{"compound": "MnCoSi2", "space_group": "P4/mmm, tetragonal", "system": "Co_Mn⁰ center, supercell size: 32 atoms", "method": "hybrid DFT (HSE06)", "DOS within ~0.4 eV of E_F [states/eV per atom]": 0.169}
{"compound": "TlO4Br", "space_group": "Pnma, orthorhombic", "system": "(001) slab, 11.4 Å thick layer", "method": "DFT (LDA)", "ionization potential (IP) [eV]": 7.81}